Simulation summary

Re at the coincidence interface of Mo(110) with β-Si3N4(0001), most stable site, one solute atom per 1.05 nm², matched at 15:2 surface cells, rotated by 19.5°, Si3N4 strained by 3.6% and 1.5%; r2SCAN (remark: an idealized interface, with no sites tried inside the Si3N4); shortest Re-Si distance from the solute 2.43 Å; shortest Re-Mo distance from the solute 2.52 Å; shortest Re-N distance from the solute 3.20 Å; net Bader charge of the Re solute -0.83 e; local magnetic moment of the Re solute from Hirshfeld analysis 0.00 μB; atomic volume of the Re solute (Voronoi) 15.1 Å^3